S_Ni at the Σ7 (321)[-111] STGB in CsCl-type NiAl, with 1.09 solute atoms per square nanometre
functional: r²SCAN
shortest S–Ni interatomic distance: 2.30 angstrom
shortest S–Al interatomic distance: 2.38 angstrom
S solute Bader net charge: -1.46 e
GB expansion along the plane normal, referenced to the clean GB: 0.13 angstrom